DFT results

CdGePSb (I212121)
functional: PET-OMat-S (machine-learned potential)
shear modulus (Hill average): 24.06 GPa
Young's modulus (Hill average): 61.91 GPa
Poisson's ratio (Hill average): 0.287
longitudinal speed of sound in a polycrystal: 3.986 km/s
transverse speed of sound in a polycrystal: 2.179 km/s
elastic Debye temperature: 239.2 K